Within r2SCAN meta-GGA, B2CdCu2O6 (space group P2_1/c) is found to have an effective mass of electrons of 29.00 m₀. Cu2O4Pt (space group C2/m) was studied in r2SCAN+U, where its average spin moment m_s per Cu site including the moments it induces equals 1 μ_B.